Calculations on polar orthorhombic (Pca21) Hf0.5Zr0.5O2 with Al on 12.5% of the cation sites and Ta on 12.5% of the cation sites (stress-free, one quasi-random Hf12Zr12Al4Ta4O64 cell) with r2SCAN+rVV10 yield an Al effective coordination number of 5.4, an average bond length of Al of 1.931 Å, a Hf effective coordination number of 6.4, an average bond length of Hf of 2.112 Å, a Zr effective coordination number of 6.3 and an average bond length of Zr of 2.123 Å.